At the r2SCAN+rVV10 level, a Pca2_1 Hf₀.₅Zr₀.₅O₂ (001) slab in vacuum (2 cation layers) (polar axis c, Hf and Zr in alternate planes, with 1 × (F⁻ added on the positive face and O replaced by F on the negative face) per 26 Å² cell) (remark: not checked against measurements; it may have no barrier to the lower form; only metastable) shows a distance between cation planes 1 and 2, counting from the positively polarised side of 2.292 Å.
According to r2SCAN+rVV10, a free-standing (111) film of 5 cation layers cut from polar orthorhombic (Pca21) ZrO2 (polar axis c, with 1 × (O replaced by N on the positive face and H⁺ added on the negative face) per 46 Å² cell) (remark: not checked against measurements) has a distance between cation planes 1 and 2, counting from the positively polarised side of 2.933 Å, a distance between cation planes 2 and 3, counting from the positively polarised side of 2.969 Å, a distance between cation planes 3 and 4, counting from the positively polarised side of 2.971 Å and a distance between cation planes 4 and 5, counting from the positively polarised side of 2.954 Å.
According to r2SCAN+rVV10, a Pca2_1 HfO₂ (001) slab in vacuum (6 cation layers) (polar axis c, with 2 HF taken up on each face per 26 Å² cell, faces named by its polarization as cut) (remark: not checked against measurements; the film left that phase as it relaxed, and what it became depends on the search) has a distance between cation planes 1 and 2, counting from the positively polarised side of 2.790 Å, a distance between cation planes 2 and 3, counting from the positively polarised side of 2.317 Å, a distance between cation planes 3 and 4, counting from the positively polarised side of 2.816 Å, a distance between cation planes 4 and 5, counting from the positively polarised side of 2.315 Å and a distance between cation planes 5 and 6, counting from the positively polarised side of 2.794 Å.
According to r2SCAN+rVV10, a free-standing (01-11) film of 6 cation layers cut from hexagonal (P-3m1) La2O3 (indexed on a 3.9 × 3.9 × 6.1 Å cell, 2×1 cell, with 3 H2O taken up on each face per 55 Å² cell) (remark: not checked against measurements) has an interlayer spacing between cation layers 1 and 2 (numbered from the surface, averaged over both faces) of 3.012 Å, an interlayer spacing between cation layers 2 and 3 (numbered from the surface, averaged over both faces) of 3.019 Å and an interlayer spacing between cation layers 3 and 4 (numbered from the surface, averaged over both faces) of 2.952 Å.
At the r2SCAN+rVV10 level, a substrate-free film of 6 cation layers cut parallel to (101̄0) from a wurtzite-type ZnO crystal (P63mc) (2×1 cell, with 3 H2O taken up on each face per 34 Å² cell) (remark: not checked against measurements) shows an interlayer spacing between cation layers 1 and 2 (numbered from the surface, averaged over both faces) of 2.806 Å, an interlayer spacing between cation layers 2 and 3 (numbered from the surface, averaged over both faces) of 2.799 Å and an interlayer spacing between cation layers 3 and 4 (numbered from the surface, averaged over both faces) of 2.799 Å.
At the r2SCAN+rVV10 level, a freestanding anatase-phase (I41/amd) TiO₂ nanosheet with (101) faces and 4 cation layers (in-plane lattice relaxed, with areas as cut, bare) (remark: not checked against measurements) shows an interlayer spacing between cation layers 1 and 2 (numbered from the surface, averaged over both faces) of 3.526 Å and an interlayer spacing between cation layers 2 and 3 (numbered from the surface, averaged over both faces) of 3.504 Å.
According to r2SCAN+rVV10, an unsupported 6-cation-layer slab model of the rutile (P42/mnm) SnO₂ (100) surface (2×1 cell, with 2 HF taken up on each face per 30 Å² cell) (remark: not checked against measurements) has an interlayer spacing between cation layers 1 and 2 (numbered from the surface, averaged over both faces) of 2.364 Å, an interlayer spacing between cation layers 2 and 3 (numbered from the surface, averaged over both faces) of 2.370 Å and an interlayer spacing between cation layers 3 and 4 (numbered from the surface, averaged over both faces) of 2.371 Å.
According to r2SCAN+rVV10, a free-standing (0001) film of 6 cation layers cut from α (corundum, R-3c) Al2O3 (indexed on a 4.8 × 4.8 × 13.0 Å cell, bare) (remark: not checked against measurements) has an interlayer spacing between cation layers 1 and 2 (numbered from the surface, averaged over both faces) of 1.718 Å, an interlayer spacing between cation layers 2 and 3 (numbered from the surface, averaged over both faces) of 2.225 Å and an interlayer spacing between cation layers 3 and 4 (numbered from the surface, averaged over both faces) of 2.188 Å.
At the r2SCAN+rVV10 level, the 12-cation-layer free-standing (100) slab of NaCl-type MgO (Fm-3m) (bare) (remark: not checked against measurements) shows an interlayer spacing between cation layers 1 and 2 (numbered from the surface, averaged over both faces) of 2.071 Å, an interlayer spacing between cation layers 2 and 3 (numbered from the surface, averaged over both faces) of 2.098 Å, an interlayer spacing between cation layers 3 and 4 (numbered from the surface, averaged over both faces) of 2.091 Å, an interlayer spacing between cation layers 4 and 5 (numbered from the surface, averaged over both faces) of 2.093 Å, an interlayer spacing between cation layers 5 and 6 (numbered from the surface, averaged over both faces) of 2.091 Å and an interlayer spacing between cation layers 6 and 7 (numbered from the surface, averaged over both faces) of 2.092 Å.